DFT results

a shorted capacitor of polar (Pca21) Hf0.5Zr0.5O2 (001) between Ti-ended TiN(111) electrodes, 8 cation planes thick, ordered alloy, rock-salt TiN strained to fit the film, abrupt single-domain model, polarization counted from cubic fluorite, with 1/2 O added and 1/2 H added for each outermost cation at its top interface by PBEsol with a finer k-mesh on r²SCAN+rVV10 geometries (remark: not checked against measurements) -> E_up − E_down per unit area -0.17 J/m²